Calculated properties

olivine-type Ca<sub>2</sub>SiS<sub>4</sub> by r2SCAN+U ΔSCF, scaled to measurement => estimated lowest 4f→5d absorption energy of Ce³⁺ 2.63 eV
Mo1 N1 Zr1 (001) surface [P4/nmm, no. 129] by r2SCAN+rVV10 => workfunction 2.88 eV
Ba5 O15 Ru4 [R-3m, no. 166] by r2SCAN meta-GGA => E<sub>form</sub> -2.07 eV atom⁻¹
Ga1 Li1 N2 Sr1 [P2<sub>1</sub>/c, no. 14] by DD-RSH-CAM with spin-orbit coupling => offset of the lowest direct gap above the band gap calculated with DD-RSH-CAM 0.00 eV